Simulation summary

r2SCAN meta-GGA gives a (211)-oriented SrBr2 surface in Pbca, No. 61 an ionization potential (IP) of 6.89 eV.

r2SCAN meta-GGA predicts that the (100) surface of rutile GeO2 in P42/mnm has an ionization potential (IP) of 8.71 eV.

r²SCAN+rVV10 predicts that a (100)-oriented As2O3 surface in Pna21, No. 33 has an ionization potential (IP) of 6.16 eV.

r2SCAN meta-GGA gives a (111)-oriented InCuCs2Cl6 surface in Fm-3m, No. 225 an ionization potential (IP) of 4.97 eV.

r2SCAN meta-GGA predicts that a (010)-oriented Zr2Mn2Y2CaNaO12 surface in Cc, No. 9 has an ionization potential (IP) of 5.17 eV.

r2SCAN meta-GGA predicts that a (10-10)-oriented CdPo surface in P63mc, No. 186 has an ionization potential (IP) of 5.11 eV.

r2SCAN meta-GGA predicts that a (110)-oriented Al2SiSe surface in I-42d, No. 122 has an ionization potential (IP) of 5.31 eV.

r2SCAN meta-GGA predicts that a (001)-oriented SnZrSe3 surface in Pnma, No. 62 has an ionization potential (IP) of 5.42 eV.